Calculated properties

HfMoN2 (P-3m1) / PW91 (remark: doubtful) / average vF: 3.433 10⁵ m/s
cubic YSn3, -3.6% uniaxial strain along [111], other dimensions held / optB88-vdW / average vF: 6.780 10⁵ m/s / strain energy: 9.412 meV atom⁻¹ / stress along the uniaxial loading direction (positive for tension): -3.322 GPa